Calculated properties

Calculations on a Si dopant on a Hf site complexed with a Si dopant on a Hf site in ferroelectric orthorhombic hafnium(IV) oxide (charge +1, spin 1/2, about C1 symmetry, nucleus: O with 1 Si at 1.76 Å and 2 Hf at 2.17 to 2.29 Å, 2.23 Å from the atom with the most spin) with PBEsol on HSE06 geometries (remark: a lower, rearranged state exists; the electron may be partly the host's own) yield an isotropic ¹⁷O hyperfine coupling a of -29.6 MHz, an axial ¹⁷O hyperfine coupling b (A∥ = a + 2b) of -42.5 MHz, a quadrupole coupling eQVzz/h of ¹⁷O of -2.53 MHz and a net spin on the atom (in its Voronoi cell) of 0.264 electrons.
With rev-vdW-DF2, we obtain for an ordered monolayer of the phosphonic acid C10H6F17O3P (R-PO(OH)2 → RPO3* + H2, R = 1H,1H,2H,2H-perfluorodecyl) on clean platinum (111) surface (1-molecule cell, 3 molecules/nm²) (remark: not checked against measurements) a reaction energy per molecule (from the uncoated surface and the gas, negative if favourable) of -0.46 eV, a reaction energy per area (from the uncoated surface and the gas, negative if favourable) of -1.4 eV/nm² and a work function of the uncoated surface of 5.98 eV.
With HSE06, we obtain for an O vacancy in amorphous Ga-Zn oxide (Ga:Zn = 1:5) (mean over samples) (remark: a learned potential made the glass; not checked against measurements; the RPA puts such levels lower in energy) a transition level below conduction band (+2/0, between each charge's most stable site) of 0.02 eV.
With r2SCAN+rVV10//rev-vdW-DF2, we obtain for the reaction TiCl4* + H* → TiCl3* + HCl* on Al-terminated γ-TiAl(110) precovered with 8.8 H per nm² (1.37 nm² cell) (remark: the same calculation in rev-vdW-DF2 missed its lab check on clean surfaces' barriers; the barrier may be too high, as the path starts above the reactants' lowest state; the energy of spin polarization is rev-vdW-DF2's; the layer rearranges into a higher form than its reference, and a lower one may exist; only an estimate, as no saddle converged; the slab's lower magnetic state isn't used) an energy of the transition state less that on the clean surface, both relative to the gas of 0.83 eV.